According to HSE06 with independent particles, at 2000 nm, ordered Sn0.5Ge0.5Te [Cm, #8] (wavelength: 2000) has a refractive index at 2000 nm, if that lies below the direct gap, on HSE06's bands of 5.91 and a birefringence at 2000 nm, if that lies below the direct gap, on HSE06's bands of 0.336.